ScEuCsF7 in #63, U: 5, valence: 3; r2SCAN+U, with Eu³⁺ and U = 5 eV; uppermost filled 4f level position calculated with r2SCAN + Hubbard U: -1.6 eV; lowest empty 4f level in r2SCAN+U: 3.7 eV